Calculated properties

| Compound | Space group | System | Theory | Remark | Result |
|---|---|---|---|---|---|
| Si(001)-2×1 surface with a single subsurface P atom beneath the reactive site, otherwise clean | - | reaction H* + H* → H2(g) (recombinative desorption) at the two atoms of one dimer (Si-H and Si-H), 2.36 nm² surface cell | r2SCAN+rVV10 | - | d(H–H) at the TS (bond formed) 0.97 Å; TS bond length of the shorter of the two Si–H bonds that are cleaved 1.68 Å; TS bond length of the longer of the two Si–H bonds that are cleaved 2.08 Å; lower bound on the magnitude of the imaginary frequency at the transition state 891 cm^-1 |
| clean Si-Co-Si trilayer-terminated CoSi$_2$(111) | - | surface Co atom (bonded to 7 Si, and to Al of the adsorbate; 0.6 Å below the adsorbate-free surface's top heavy atom) beside intact adsorbed AlMe2Cl, surface coverage 0.91 nm⁻² | r2SCAN+rVV10 | at best metastable, as a reacted form is lower | smallest bonded Co–Si distance 2.24 Å; distance from Co to its farthest bonded Si neighbor 2.35 Å; surface–adsorbate Co–Al bond length 2.56 Å |
| 4H-silicon carbide | No. 186 | lithium interstitial defect (Li$_{\mathrm{i}}$), 4H, q = +1 | r2SCAN | - | onsite force constant Φ$_{ii}$ of the lithium atom along any direction 14.7 eV/Å² |
| monoclinic HfO2 | P21/c | Ta on Hf's site, net spin 0 μB at charge +1 and 1 μB at charge 0 | DD-r2SCAN | such values missed their lab check | vertical emission energy for radiative electron capture at charge state +1 0.71 eV; vertical excitation energy from the defect level to the CBM, initial charge state 0 2.55 eV |
| heavily doped Ge (Fd-3m) with Sb substituting for 1.85% of the host atoms (8.1×10²⁰ cm⁻³) | - | neutral dopants on a regular lattice, r2SCAN cell of the dopant-free crystal, SOC off, L valley used for the CBM | LAK on r2SCAN geometries | the same calculation in HSE06 missed its lab check | calculated band-gap change ΔE$_g$ for jellium electron doping of the pure host to the same carrier concentration -0.008 eV |
| TaC | Fm-3m | neutral C vacancy, removed C referred to the pure element | PBEsol on rescaled r2SCAN geometries | not checked against measurements | formation enthalpy 0.39 eV |
| Mo(110) bearing 0.9 terrace Cl per nm² | - | etch step *MoO2 + *Cl → MoO2Cl(g) (the Mo is an adatom, and takes Cl from the terrace), 1.12 nm² surface cell | rev-vdW-DF2//r2SCAN+rVV10 | not checked against measurements | reaction energy to the adsorbed products, before desorption 0.75 eV; reaction energy with the product kept adsorbed in its lowest-energy geometry found 0.54 eV |
| gaseous Ni(C2H4)(CO)2 | - | name: dicarbonyl(ethylene)nickel | ωB97X-D3(BJ) | - | smallest nickel–carbon internuclear separation (central atom to ligand) 1.792 Å; longest center-to-ligand Ni–C distance 2.010 Å; C–Ni–C interatomic angle 115 degrees; smallest C-Ni-C2H4 angle 122 degrees; largest C-Ni-C2H4 angle 123 degrees |
| tetragonal α-cristobalite SiO$_2$(101) slab covered by 2.4 OSi(CH3)3 and 2.4 OH per nm² | - | etch step (*O)Si(CH3)3 + HCl(g) → *OH + SiCl(CH3)3(g) (HCl breaking the last Si-O back bond), 1.63 nm² surface cell | rev-vdW-DF2//r2SCAN+rVV10 | not checked against measurements | adsorption energy of the unreacted molecule (negative = exothermic) -0.44 eV; overall reaction energy, separated reactants to separated products -0.13 eV; reaction energy to the adsorbed products, referenced to the separated reactants, excluding desorption -0.56 eV; E$_{des}$(product) 0.43 eV |
| wurtzite-structure Al$_{0.67}$Sc$_{0.33}$N with 18.8% cation-site occupancy by germanium and 6.25% charge-compensating metal-site vacancies | - | stress-free, Al$_{20}$Sc$_{16}$Ge$_9$N$_{48}$ SQS supercell, one configuration | r2SCAN+rVV10 | this method missed its lab check | electromechanical coupling coefficient k_t² 18.8 % |
| gallium zinc oxide (amorphous, 1 Ga per 5 Zn) | - | Zn atom (neighbours O at 1.88, 1.88 and 1.99 Å; nearest metal Zn at 2.76 Å; 2.18 Å from the defect) at an O vacancy (charge +1; the missing O was bonded to 1 Ga and 3 Zn; nearest metals Ga at 1.7 Å, Zn at 1.9 Å, Zn at 2.2 Å, Zn at 2.7 Å and Zn at 3.3 Å) | r2SCAN | not checked against measurements; a learned potential made the glass; the structure isn't a minimum in HSE06; the isotropic part lacks core polarization; this form is never the stable one in HSE06 | isotropic part of the ⁶⁷Zn hyperfine interaction 11.8 MHz; smallest-magnitude principal value of the ⁶⁷Zn hyperfine tensor 7.7 MHz; ⁶⁷Zn hyperfine principal value (intermediate in magnitude) 11.4 MHz; largest-magnitude principal value of the ⁶⁷Zn hyperfine tensor 16.3 MHz |
| pseudomorphic Co overlayer on Fe(100) | - | - | rev-vdW-DF2 | the same calculation in r2SCAN+rVV10 missed its lab check on wetting | per-atom energy of deposited monolayer 1 relative to the unstrained bulk metal (negative if the film wets the substrate) -0.09 eV; energy cost per atom of growing monolayer 2 from strain-free bulk metal 0.11 eV; energy cost per atom of growing monolayer 3 from strain-free bulk metal 0.05 eV; energy per unit area to cover the bare substrate with one monolayer taken from the bulk metal -0.18 J/m2; binding energy per atom of the first monolayer relative to free atoms (positive = bound) 5.26 eV; energy of the substrate-capped first monolayer relative to the uncapped overlayer, per film atom -0.02 eV |